Computed values

Crystal, Case, Functional, Remark, ΔBE(In 3d) relative to the In mean in the defect-free film [eV]
amorphous InGaZnO4, "In atom (with a share of the trapped electrons; neighbours O at 2.14, 2.18, 2.30 and 2.32 Å; nearest metal Ga at 2.61 Å; 1.52 Å from the defect) at an O vacancy holding one H (charge -1; as H on metal; the missing O was bonded to 1 In, 1 Ga and 1 Zn; nearest metals In at 1.5 Å, Ga at 1.6 Å, Ga at 2.6 Å, Ga at 3.5 Å and Ga at 3.6 Å)", LAK ΔSCF on r²SCAN geometries, "not checked against measurements; a learned potential made the glass; the structure isn't a minimum in HSE06; metals trap two of the electrons, and in HSE06 such forms are almost never as stable as charge +1; without the cell's charged background, about 0.2 eV higher per unit of positive charge", -0.45